Calculated properties

| crystal | symmetry | system | functional | remark | result |
|---|---|---|---|---|---|
| clean RuAl(110) | - | C atom (bonded to 2 H, C and Al, and to Ru of the surface; C-C 1.53 Å, C-Al 2.01 Å, C-surface Ru 2.52 Å) of intact adsorbed AlEt3, coverage 1.00 per nm² | r2SCAN on r2SCAN+rVV10 geometries | - | ground-state Bader charge of C -0.64 e; Q_Bader of C (final state, incl. core-hole charge) -1.29 e; adsorbate Bader electron gain in the core-hole state (overstates charge transfer) 0.58 |
| antipolar orthorhombic Hf0.5Zr0.5O2 (Pbca) with 12.5 cat.% Gd, 6.25 cat.% Ge and charge-compensating oxygen vacancies (3.12% of O sites) | - | stress-free, one quasi-random Hf13Zr13Gd4Ge2O62 cell | HSE06 on r2SCAN+rVV10 geometries | not checked against measurements; 4f levels left out | computed E_g (counting any defect levels) 5.26 eV |
| amorphous InGaZnO4 | - | Zn atom (with a share of the trapped electrons; neighbours O at 1.99, 2.02 and 2.03 Å; nearest metal In at 2.55 Å; 5.51 Å from the defect) at interstitial H (charge -1; as a hydroxyl; nearest metals Zn at 2.5 Å, Ga at 2.6 Å, Ga at 2.6 Å, Zn at 2.7 Å and In at 3.0 Å) | LAK on r2SCAN geometries | such values missed their lab check; a learned potential made the glass; it may ionize in a larger cell; metals trap two of the electrons, and in HSE06 such forms are almost never as stable as charge +1; includes a lasting rearrangement of the glass | ⁶⁷Zn NQCC (C_Q) -13.1 MHz; quadrupolar asymmetry parameter η_Q 0.35 |
| gas-phase OH⁺ formation via e⁻ + P(OH)3 → P(OH)2 + OH⁺ + 2e⁻ | - | - | B2GP-PLYP-D3(BJ)//ωB97X-D3(BJ) | not checked against measurements | thermochemical onset at 0 K 17.35 eV |
| MgO(111) (hydroxylated, bridging OH: 13.1 nm⁻²) | - | surface Mg atom (bonded to 5 O, and to O of the adsorbate; 1.1 Å below the adsorbate-free surface's top heavy atom; one of 3 alike) beside the adsorbed product of the step OH* + CF3COOH → O2CCF3* + H2O, coverage 1.09 per nm² | HSE06 ΔSCF on r2SCAN+rVV10 geometries | its lab check passed, but had no case like this; the product may have lower forms | ΔBE(Mg 2p3/2) vs. the substrate peak 0.43 eV |
| orthorhombic Si2N2O | Cmc2_1, no. 36 | nearest-neighbor C_N–C_N pair, charge +2, C1 symmetry, local vibrational mode: the 2nd highest of 2, mainly a stretch of Si-C, in a phonon gap | PBEsol at r2SCAN's lattice | its lab check passed, but had no case like this; the structure may be metastable in r2SCAN; may lie within the host's longitudinal optical band | harmonic vibrational frequency 777 cm⁻¹ |
| clean Si(100)-p(2×2) surface with asymmetric dimers | - | F atom (in FS; bonded to S) of reacted SF4 (split into FS (on Si) and 3 × F (on Si)), coverage 0.85 per nm² | HSE06 ΔSCF on r2SCAN+rVV10 geometries | its lab check passed, but had no case like this; other products may be lower; less sure, as electrons probably drifted into a level that the hole pulls down | F 1s BE (vs. E_vac of the adsorbate-free surface, one-point calibration to experiment) 689.87 eV |
| Al-doped monoclinic Hf0.5Zr0.5O2 (P21/c) with 6.25% of cation sites doped, charge-compensating O vacancies on 1.56% of O sites and uncompensated O vacancies on a further 1.56% | - | stress-free, one quasi-random Hf15Zr15Al2O62 cell | hybrid DFT (HSE06) | not checked against measurements | smallest pseudocubic lattice constant 5.125 angstrom; intermediate pseudocubic lattice parameter 5.149 angstrom; largest pseudocubic lattice parameter 5.300 angstrom |